Formula, Space group, System, Method, Result
MoCr5AlGa, #115, "SL with (m, n) = (2, 2)", MACE-MPA-0 (machine-learned potential), VRH shear modulus G 104.5 GPa; Young's modulus (Voigt–Reuss–Hill average) 263.2 GPa; elastic stiffness c11 347.7 GPa; elastic stiffness c12 84.73 GPa; elastic stiffness c13 97.91 GPa; elastic stiffness c33 382.8 GPa
SnGeSi2C2, #119, "SL with (m, n) = (1, 1)", hybrid DFT (HSE06), theoretical band gap E_g 0.0 eV
LaRu2AsSi, #107, -, MACE-MPA-0 (machine-learned potential), formation energy -0.9 eV atom⁻¹
Ti3V3MoFe, #148, "SL with (m, n) = (2, 2)", DFT-PBEsol, formation energy 0.0 eV atom⁻¹